First-principles data

KInGeTe₄ (No. 82) by r2SCAN+rVV10 => net magnetic moment μ 0.00 μ_B/atom
Pt₂H (No. 160) by r2SCAN+rVV10 => net magnetic moment μ 0.00 μ_B/atom
CsAuSe (No. 63) by r2SCAN+rVV10 => net magnetic moment μ 0.00 μ_B/atom
CuSbTe2 (P63mc) by HSE06 => net magnetic moment μ 0.00 μ_B/atom